DFT results

Calculations on ZnCd2HgS3Se in Pm, #6 with hybrid DFT (HSE06) yield a crystal density of 5.539 g/cm3, an average distance from each atom to its closest neighbor of 2.473 Å, an a of 6.790 Å, a b-axis length of 4.115 Å, a unit cell dimension c of 7.144 Å and an angle between the a and c axes of the conventional cell of 90.07 degrees.

Calculations on In2GaAl3As4Sb2 in Cm, #8 with DFT (r2SCAN) yield a crystal density of 4.778 g/cm3, an average distance from each atom to its closest neighbor of 2.545 Å, an a of 15.65 Å, a b-axis length of 4.211 Å, a unit cell dimension c of 10.12 Å and an angle between the a and c axes of the conventional cell of 105.9 degrees.